Formula & Space group & System & Theory & Result \\
\hline
monoclinic Be$_{3}$Te$_{2}$S & Cc & Li$_{\mathrm{Be}}$ defect (site 3 of 3), 1 in 18 & PET-OMat-S (machine-learned potential) & substitution energy -0.35 eV \\
tetragonal AlNaSi & P4/nmm & (100)-oriented surface, 4.1 Å film & DFT (LDA) & ionization energy 3.40 eV \\